{"compound": "the reaction HCOOH* → HCOO* + H* on Rh(100)", "method": "harmonic transition-state theory on RPBE//rev-vdW-DF2", "log10 k_fwd (s⁻¹) at 200 °C": 9.8, "log10 k_fwd (s⁻¹) at 300 °C": 10.4, "log10 k_fwd (s⁻¹) at 400 °C": 10.8, "log10 of the reverse rate coefficient in s⁻¹ per surface site at 300 °C, for unit coverages of the reacting species": 5.6, "log10 of the reaction probability per gas-surface collision at 300 °C": -4.5}
{"compound": "otherwise bare GaSb(110) slab with adsorbed GaMe3", "system": "associative (non-dissociative) adsorption at 0.63 nm⁻²", "method": "rev-vdW-DF2//r2SCAN+rVV10", "remark": "the same calculation in r2SCAN+rVV10 missed its lab check; at best metastable, as a reacted form is lower in r2SCAN+rVV10", "adsorption energy, negative when adsorption is favourable [eV]": -0.68}
{"compound": "O vacancy with added N near the amorphous SiO2/amorphous InGaZnO4 interface (model 2)", "system": "in the amorphous InGaZnO4, 0.5 Å away from interface 1", "method": "TASK", "remark": "one site in one model; the glass itself may hold the carrier; includes a wider rearrangement of the stack; an unsure charge correction; the same calculation in HSE06 missed its lab check", "trap energy E_T − E_V for the +4/0 transition, with respect to the a-InGaZnO4 valence band [eV]": 0.63}
{"compound": "Si on Ga's site with added H near the interface of pseudomorphic Al0.25Ga0.75N on GaN(0001)", "system": "depth 3.6 Å in the GaN, Ga-polar (0001) face against Al0.25Ga0.75N, interface 1", "method": "HSE06", "remark": "one site in one model; the passivant doesn't stay bonded at the defect; not checked against measurements", "final-minus-initial energy of the passivation reaction, exchanging atoms with molecular H2, at E_F = E_v + E_g/2 of GaN [eV]": 1.21}
{"compound": "zinc blende GaAs", "space_group": "F-43m, #216", "system": "As antisite on the Ga site adjacent to a Ga vacancy (AsGa–VGa), M_tot = 0 μ_B at q = -1, M_tot = 1 μ_B at q = -2", "method": "r2SCAN", "remark": "such barriers missed their lab check, and real ones can be far lower", "classical barrier for electron capture at charge state -1 (configuration-coordinate diagram) [eV]": 0.03, "Marcus activation energy for electron capture by the defect in charge state -1 [eV]": 0.03, "hole capture barrier from Marcus theory (initial charge state -2) [eV]": 1.15}
{"compound": "gas-phase formation of RuClI(CO)3 and HCl from RuCl2(CO)3 and HI by protonolysis", "method": "ωB97M-V//ωB97X-D3(BJ)", "remark": "this method missed its lab check on activation energies; the saddle lies below the separated products", "ΔH‡(298 K) relative to separated reactants on the singlet surface [kJ/mol]": -71.7}
{"compound": "amorphous In-Zn-O with In:Zn = 5:1", "system": "O atom (bonded to 3 In and 1 Zn; to 4 In and 1 Zn without the defect; 3.60 Å from the defect) at an O vacancy (charge 0; the missing O was bonded to 2 In and 1 Zn; nearest metals In at 1.2 Å, In at 2.1 Å, Zn at 2.2 Å, Zn at 3.1 Å and In at 3.4 Å)", "method": "LAK on r2SCAN geometries", "remark": "such values missed their lab check; a learned potential made the glass", "¹⁷O quadrupolar coupling constant C_Q [MHz]": -2.44}
{"compound": "bixbyite In2O3", "system": "Mg on the In site adjacent to Si on the In site (MgIn–SiIn), charge +1, spin 1/2, on the In site with 6 O at a mean 2.18 Å and the In site with 6 O at a mean 2.19 Å, about C1 symmetry, nucleus: O with 4 In at 2.13 to 2.23 Å, 2.67 Å from the atom with the most spin", "method": "DD-PBE0 on HSE06 geometries", "remark": "a lower, rearranged state exists", "¹⁷O isotropic hyperfine coupling constant [MHz]": -4.53, "electron–nuclear dipolar coupling constant T for ¹⁷O (A∥ = A_iso + 2T) [MHz]": -7.49, "quadrupolar coupling constant χ of oxygen-17 [MHz]": 0.83, "N↑ − N↓ in the atom's Voronoi cell [electrons]": 0.038}
{"compound": "amorphous In-Ga-O with In:Ga = 1:2", "system": "O atom (bonded to 2 In and 2 Ga at 1.84 to 2.29 Å), quenched, defect-free, sample ID 3", "method": "HSE06 on r2SCAN geometries", "remark": "such values missed their lab check; a learned potential made the glass", "¹⁷O quadrupolar coupling constant C_Q [MHz]": -3.63}
{"compound": "amorphous In-Zn-O with In:Zn = 1:3", "system": "Zn atom (bonded to 4 O; 3.40 Å from the defect) at an O vacancy (charge 0; the missing O was bonded to 1 In and 3 Zn; nearest metals Zn at 1.6 Å, Zn at 1.8 Å, Zn at 1.8 Å, In at 2.6 Å and Zn at 3.1 Å)", "method": "LAK on r2SCAN geometries", "remark": "such values missed their lab check; a learned potential made the glass", "nuclear quadrupole coupling constant C_Q of ⁶⁷Zn [MHz]": -12.9}
{"compound": "amorphous Ga-Zn-O with Ga:Zn = 2:1", "system": "H atom (neighbours Ga at 1.65 Å (which has 3 O), Ga at 1.79 Å (2 O); nearest O at 2.54 and 2.60 Å) at an O vacancy holding one H (charge -1; as H on metal; the missing O was bonded to 2 Ga and 1 Zn; nearest metals Ga at 1.4 Å, Zn at 1.8 Å, Ga at 2.2 Å, Ga at 3.1 Å and Ga at 3.2 Å)", "method": "LAK on r2SCAN geometries", "remark": "such values missed their lab check, which had only other elements; a learned potential made the glass; metals trap two of the electrons", "²H quadrupole coupling constant C_Q [MHz]": 0.061, "EFG tensor asymmetry": 0.52}
{"compound": "amorphous 2:1:1 indium-gallium-zinc oxide", "system": "Ga atom (bonded to 5 O; 2.83 Å from the defect) at an O vacancy holding one H (charge -1; as H on metal; the missing O was bonded to 3 In and 1 Zn; nearest metals Zn at 1.7 Å, In at 1.9 Å, In at 2.0 Å, In at 2.4 Å and Ga at 3.7 Å)", "method": "r2SCAN", "remark": "such values missed their lab check; a learned potential made the glass; it may ionize in a larger cell; metals trap two of the electrons, and in HSE06 such forms are almost never as stable as charge +1", "NQCC C_Q for Ga-71 [MHz]": -11.1, "EFG tensor asymmetry": 0.85}
{"compound": "a-Al2SiO5", "system": "reaction Al-O + NH3 → Al-NH2 + H-O of one molecule with one Al-O bond, for one representative 1.8 Å Al–O bond, attacked Al coordinated by 4 O, leaving O by 3 Al, at 123° and 127° to the breaking bond", "method": "r2SCAN+rVV10", "remark": "barely checked against measurements; a learned potential made the glass; other bonds change too; probably about 0.2 eV too low, to judge by coupled cluster on molecules; the search is unsure in glasses with a metal; the attacked bond doesn't fully break", "reaction barrier measured from the free molecule and the empty glass [eV]": 2.88}
{"compound": "ZrO2:Sc (12.5 cat%) in the monoclinic P21/c phase with compensating V_O on 3.12% of sites", "system": "coherent with the (001) plane of the polar phase at -2% biaxial strain, in its own most stable orientation, one SQS supercell (Zr28Sc4O62)", "method": "r2SCAN+rVV10", "remark": "not checked against measurements", "mean static k value at fixed strain": 18.0, "out-of-plane static permittivity at fixed strain, long axis along the film normal and twofold axis in plane": 16.1, "⟨ε_∞⟩": 4.79, "smallest principal static relative permittivity, strain-clamped": 15.7, "intermediate principal value of the clamped static dielectric tensor": 18.9, "maximum principal value of the clamped static dielectric tensor (constant strain)": 19.4}
{"compound": "gas-phase ligand metathesis Ni(acac)2 + SiH2I2 → Ni(acac)I + SiH2IOC(CH3)(CHC(CH3)(O))", "system": "acac: acetylacetonate", "method": "ωB97M-V//ωB97X-D3(BJ)", "Eckart tunnelling factor κ at 100 °C for the highest TS": 1, "Eckart tunnelling factor κ at 200 °C for the highest TS": 1, "Eckart tunnelling factor κ at 300 °C for the highest TS": 1, "Eckart tunnelling factor κ at 400 °C for the highest TS": 1}
{"compound": "SiO2(101) (α-cristobalite, 4.9 single silanols/nm²)", "system": "band of the C-C stretch of CH bonded to two C and Hf (mixed with the bend of CH bonded to two C and Hf; C-C stretch of CH3 bonded to C; the highest in wavenumber of 3 such; 2 modes per cell) at the reacting site after the step O-H* + Hf(MeCp)2Me(OMe) → O-Hf(MeCp)2(OMe)* + CH4, 1.6 nm² per periodic cell", "method": "r2SCAN+rVV10", "remark": "not checked against measurements; the product may have lower forms", "IR band intensity per simulation cell (electric field along the surface normal) [km/mol]": 1.5}